First-principles data

compound	symmetry	case	method	remark	result
alpha-quartz germanium oxide	-	N-for-O substitution, charge +1, spin 1, about C1 symmetry, nucleus: Ge with 3 O at 1.71 to 1.72 Å and 1 N at 1.95 Å, 1.95 Å from the atom with the most spin	r²SCAN on HSE06 geometries	a lower, rearranged state exists	quadrupole coupling eQVzz/h of ⁷³Ge -56.3 MHz; net spin on the atom (in its Voronoi cell) -0.011 electrons
cubic indium sesquioxide	-	defect pair of a Ge-for-In substitution and a N-for-O substitution, charge +1, spin 1/2, on the In site with 6 O at a mean 2.18 Å, about C1 symmetry, nucleus: Ge with 5 O at 1.93 to 1.99 Å and 1 N at 1.96 Å, part of the defect, 1.96 Å from the atom with the most spin	r²SCAN on HSE06 geometries	this charge is never the stable one	quadrupole coupling eQVzz/h of ⁷³Ge 30.4 MHz; net spin on the atom (in its Voronoi cell) -0.010 electrons
alpha-quartz SiO2	P3221	C on Si's site next to Ge on Si's site, charge +1, spin 1/2, about C1 symmetry, nucleus: Ge with 4 O at 1.71 to 1.82 Å, part of the defect, 4.14 Å from the atom with the most spin	HSE06	-	quadrupole coupling eQVzz/h of ⁷³Ge -57.6 MHz; field-gradient asymmetry η 0.14; net spin on the atom (in its Voronoi cell) 0.000 electrons